First-principles data

- α-cristobalite SiO2(101) with 4.9 single silanols per nm², etch step (*O)GeF3 + HF(g) → *OH + GeF4(g) (HF breaking the last Ge-O back bond; once the site has reacted with 2 HF; Ge in place of the reacting Si atom; the site also has a dative bond to *OH), 1.63 nm² cell: r²SCAN+rVV10 (remark: the reference surface relaxed to a lower form; the saddle covers only part of the step; charges from the smooth valence density) q_Bader(reacting Ge) at the TS 2.71 e, q_Bader(reacting F) at the TS -0.75 e, q_Bader(reacting H) at the TS 0.71 e